Computed values

crystal, system, method, remark, result
"TiN(111), with a full layer of NH in the places of the next N", "Mg atom (in C5H5Mg; bonded to 5 C, and to 3 N of the surface) of the adsorbed product of the step N-H* + MgCp2 → N-Mg(C5H5)* + CpH, coverage 1.08 per nm²", r²SCAN+rVV10, an idealized termination; the product may have lower forms, shortest Mg-C bond distance 2.37 Å; longest Mg–C bond length 2.41 Å; shortest Mg(adsorbate)–N(surface) bond length 2.07 Å; distance from Mg to the farthest surface N atom bonded to it 2.18 Å; vertical distance above the highest heavy atom of the adsorbate-free surface 1.3 Å
surface-hydroxylated (0001) α-Al2O3 (areal density of bridging OH = 15.3 nm⁻²), "Mg atom (bonded to 3 C, and to 3 O of the surface) of intact adsorbed MgCp2, surface concentration Γ = 0.73 nm⁻²", r²SCAN+rVV10, "partly dissociated, with a bond stretched by over 18%", shortest Mg-C bond distance 2.34 Å; longest Mg–C bond length 2.36 Å; shortest Mg(adsorbate)–O(surface) bond length 2.08 Å; distance from Mg to the farthest surface O atom bonded to it 2.23 Å; vertical distance above the highest heavy atom of the adsorbate-free surface 1.6 Å